[rev-vdW-DF2] CoH(PF2)(PF3) adsorbed on the Al/Co termination of CoAl(110): r(Co–H) within the adsorbate = 1.68 Å